Simulation summary

| Formula | Space group | Functional | Result |
|---|---|---|---|
| NaYbCu$_2$F$_8$ | I422 | r2SCAN+U | Yb 5d orbital occupancy per atom 0.9; centroid of the occupied Yb 5d PDOS (E$_{VBM}$ = 0) -3.83 eV; Yb 4f orbital occupancy per atom 13; centroid of the occupied Yb 4f PDOS (E$_{VBM}$ = 0) -1.02 eV; Cu 3d orbital occupancy per atom 9.1; centroid of the occupied Cu 3d PDOS (E$_{VBM}$ = 0) -2.95 eV |
| Sr$_2$Au$_3$Sn$_6$ | P$\bar{6}$2m | DFT (r2SCAN) | EFG V$_{zz}$ (Sr) -0.20 ×10²¹ V/m²; asymmetry parameter of the electric field gradient at Sr 0.00; Sr quadrupolar coupling constant C$_Q$ (absolute value) 1.48 MHz; highest NQR transition frequency for Sr 0.247 MHz |
| Nb$_3$W(PO$_4$)$_6$ | R3 | r2SCAN+U | mean combined spin moment of each W atom and the polarization it induces 3 μB |
| GdPd$_2$Cd | P6$_3$/mmc | DFT (r2SCAN) | average net Bader charge per Gd atom 1.63 e; average net Bader charge per Pd atom -0.88 e; average net Bader charge per Cd atom 0.13 e |
| C$_{26}$H$_{34}$Cl$_4$NOPPd | P1 | r2SCAN+rVV10 | average net Bader charge per N atom -1.22 e; average net Bader charge per H atom 0.04 e; average net Bader charge per Pd atom 0.53 e; average net Bader charge per C atom 0.01 e; average net Bader charge per P atom 1.66 e; average net Bader charge per O atom -1.12 e |
| Ni$_2$PdSi$_2$ | P4/mbm | DFT (r2SCAN) | elastic constant C$_{11}$ 330 GPa; elastic constant C$_{12}$ 143 GPa; elastic constant C$_{13}$ 160 GPa; elastic constant C$_{33}$ 253 GPa; elastic constant C$_{44}$ 65.3 GPa; elastic constant C$_{66}$ 96.2 GPa |
| Na$_3$LuF$_7$ | Cm | hybrid DFT (HSE06) | highest F on-site moment magnitude within atom-centered spheres 0.27 μB |
| Mn6Sn2CN | P4/mmm | DFT (r2SCAN) | elastic constant C$_{11}$ 195 GPa; elastic constant C$_{12}$ 46.0 GPa; elastic constant C$_{13}$ 51.2 GPa; elastic constant C$_{33}$ 204 GPa; elastic constant C$_{44}$ 56.4 GPa; elastic constant C$_{66}$ 48.8 GPa |
| C$_{20}$H$_{14}$O$_2$ | P$\bar{1}$ | r2SCAN+rVV10 | average net Bader charge per C atom 0.03 e; average net Bader charge per H atom 0.13 e; average net Bader charge per O atom -1.21 e |
| TaMnFeIr | F$\bar{4}$3m | DFT (r2SCAN) | average Bader volume of Ta 13.0 Å^3; average Bader volume of Mn 10.6 Å^3; average Bader volume of Fe 12.7 Å^3; average Bader volume of Ir 20.7 Å^3 |
| Rb2KNpO5 | Immm | r2SCAN shifted to the HSE06 gap | direct absorption edge (α = 1 μm⁻¹) 4.17 eV; theoretical optical absorption onset relative to E$_g$ 1.07 eV; direct absorption edge (α = 10 μm⁻¹) 4.21 eV; α$_{dir}$(589 nm) 0.00 per μm; η$_{max}$ of an ideal 0.5 μm thick solar cell (direct transitions only) 0.4 % |
| Ag6InAl | P4/mmm | DFT (r2SCAN) | L* (CIELAB colour) 91; color coordinate a* 1; colour coordinate b* 9; chroma (C*$_{ab}$) 9 |
| Rh$_3$AuB | R$\bar{3}$m | DFT (r2SCAN) | L* (CIELAB colour) 85; color coordinate a* -1; colour coordinate b* 7; chroma (C*$_{ab}$) 7 |
| Sr$_2$ScAlTe$_5$ | Cmc2$_1$ | hybrid DFT (HSE06) | theoretical E$_g$ (direct) 1.78 eV; theoretical band gap in the presence of spin-orbit coupling 1.42 eV; theoretical direct band gap with SOC 1.54 eV |
| FrAmSe$_4$ | P4/nbm | r2SCAN+rVV10 | EFG V$_{zz}$ (Fr) -28.3 ×10²¹ V/m²; asymmetry parameter of the electric field gradient at Fr 0.00; EFG V$_{zz}$ (Se) 51.5 ×10²¹ V/m²; asymmetry parameter of the electric field gradient at Se 0.28 |
| La$_2$RuRh$_4$B$_4$ | Fmmm | DFT (r2SCAN) | Ru quadrupolar coupling constant C$_Q$ (absolute value) 86.8 MHz; highest NQR transition frequency for Ru 23.1 MHz; EFG V$_{zz}$ (B) 0.65 ×10²¹ V/m²; asymmetry parameter of the electric field gradient at B 0.95; B quadrupolar coupling constant C$_Q$ (absolute value) 0.635 MHz; highest NQR transition frequency for B 0.363 MHz |